Calculated properties

RuNiZr₂Sb₂ [No. 122] / r2SCAN / conduction-band effective mass 0.79 m_e
TlSrI3 [Cmcm] / r²SCAN shifted to the HSE06 gap + spin-orbit coupling / direct optical absorption onset E_onset at 1 μm⁻¹ 3.81 eV / calculated optical absorption onset relative to E_g 0.13 eV / direct optical absorption onset E_onset at 10 μm⁻¹ 4.03 eV / direct absorption coefficient at 589 nm 0.00 per μm / limiting efficiency of a 0.5-micrometre-thick solar cell based on the direct absorption spectrum 0.2 %
C₁₂H₁₈Au₂CuN₆ [No. 4] / r²SCAN+rVV10 shifted to the HSE06 gap / direct optical absorption onset E_onset at 1 μm⁻¹ 3.25 eV / calculated optical absorption onset relative to E_g 0.01 eV / direct optical absorption onset E_onset at 10 μm⁻¹ 4.60 eV / direct absorption coefficient at 589 nm 0.00 per μm / limiting efficiency of a 0.5-micrometre-thick solar cell based on the direct absorption spectrum 0.8 %
monoclinic alite (C3S) [No. 8] / r2SCAN / calculated VBM–CBM gap 4.5 eV
Zr₃Mg₂Sc₃ [No. 71] / r2SCAN / normalized volume derivative of the magnetic moment, (V/M)(dM/dV) 2.61 / bulk modulus of elasticity 62.1 GPa
GaCu₃S₄ [No. 121] / r2SCAN / free-carrier plasma energy without interband screening 3.62 eV / lowest plasmon frequency 1.95 eV / optical transparency window width ΔE above the plasmon 0.43 eV / solar energy absorption of an opaque layer 51 % / visible transmittance T_vis at a film thickness of 10 nm 91 % / width of the hyperbolic frequency range 0.00 eV
RbTl2VCl5 [Immm] / r²SCAN+U+rVV10 / NN V–Cl separation 2.42 Å / NN Tl–Cl separation 3.10 Å / NN Rb–Cl separation 3.52 Å
Al₂AuNi [No. 123] / r2SCAN / volume per atom 14 Å^3/atom
Bi₂NiFeHf₂ [No. 122] / r²SCAN + spin-orbit coupling / hole-band spin splitting 19 meV / valence-band spin-splitting constant 0.09 eV Å / conduction-electron spin splitting 2 meV
In₄AuRhY₂ [No. 38] / r2SCAN / DOS at the Fermi level 0.38 per eV per atom
NbTi₂Ge [No. 123] / r2SCAN / ε_2 at 0.5 eV excluding the intraband (Drude) term 47 / ε_2 at 0.75 eV excluding the intraband (Drude) term 49 / ε_2 at 1 eV excluding the intraband (Drude) term 38 / ε_2 at 1.25 eV excluding the intraband (Drude) term 30 / ε_2 at 1.5 eV excluding the intraband (Drude) term 33 / ε_2 at 2 eV excluding the intraband (Drude) term 25
TcRaO₃ [No. 194] / r2SCAN / magnetic moment 0.0 μB per atom
InAuPt₁₄ [No. 38] / r2SCAN / mean Bader basin volume V_Bader of Pt 15.9 Å^3 / mean Bader basin volume V_Bader of Au 16.0 Å^3 / mean Bader basin volume V_Bader of In 12.5 Å^3
IrMg₃Ca₂ [No. 194] / r2SCAN / free-carrier plasma energy without interband screening 3.34 eV / lowest plasmon frequency 11.24 eV / negative of the ratio of the real to the imaginary part of the permittivity at 633 nm 0.52 / solar energy absorption of an opaque layer 34 % / visible transmittance T_vis at a film thickness of 10 nm 29 % / width of the hyperbolic frequency range 0.00 eV
Zn₃PtPd₂Zr₃ [No. 189] / r2SCAN / L* 80 / CIELAB red-green coordinate a* -3 / yellowness (b*) 6 / C* 6
RhFeCaAs₂ [No. 119] / r2SCAN / NN Fe–As separation 2.42 Å / NN Rh–As separation 2.42 Å / NN Ca–As separation 3.24 Å
stannite-type copper manganese tin sulfide / r2SCAN / Sn 5p PDOS per atom integrated over occupied states 2.0 / S 3p PDOS per atom integrated over occupied states 4.8 / centroid of the occupied S 3p PDOS (E_VBM = 0) -4.10 eV
Ba4GaSn3 [Pmm2] / r2SCAN / magnetization 0.019 T / spin polarization at E_F -44 %
Al₂ZnPd₂ [No. 127] / r2SCAN / heat of formation -0.7 eV/atom
SrSbSe₂F [No. 129] / GW (G0W0 from HSE06) / quasiparticle weight at the valence band maximum 0.71 / Z_CBM 0.72
InRu₂Y₂ [No. 71] / r2SCAN / bulk modulus B 107 GPa
La₄CNF₂ [No. 10] / r2SCAN / absorption cross section per unit volume of a small sphere in water from 400 to 700 nm 26 μm²/μm³ / absorption cross section per unit volume of a small sphere in water from 700 to 1350 nm 16 μm²/μm³
Bi₂Ca₂Ba₂Se [No. 139] / r²SCAN+rVV10 / conduction-band effective mass 0.27 m_e
Ti10Si7 [P-31m] / r2SCAN / N_3d(E_F) of Ti in states/(eV·Ti atom) 0.69 / N_3p(E_F) of Si in states/(eV·Si atom) 0.069